First-principles data

## VTaO4 (I-4m2), neutral O vacancy (next to 1 Ta and 2 V), cell size N_atoms = 30
HSE06 results
N(E) within ~0.4 eV of EF: 0.093 states/eV per atom
spin polarisation near the Fermi level: 57.54 %
total spin moment ms of the cell: 11.67 μB
maximum local spin moment: 2.023 μB

## NiB (C2/c), Cl substituting for B, 1 in 16
PBEsol results
N(E) within ~0.4 eV of EF: 0.410 states/eV per atom

## AlB2-type MnB2, substitutional Zn impurity at the Mn site, substitution level 1/8
rVV10 results
N(E) within ~0.4 eV of EF: 0.310 states/eV per atom
spin polarisation near the Fermi level: 13.67 %
total spin moment ms of the cell: 3.768 μB
maximum local spin moment: 2.628 μB

## TlIrCrO6 (P312), neutral Cu interstitial, 27-atom cell
r²SCAN results
remark: doubtful
N(E) within ~0.4 eV of EF: 0.369 states/eV per atom
spin polarisation near the Fermi level: 78.51 %
total spin moment ms of the cell: 1 μB
maximum local spin moment: 2.202 μB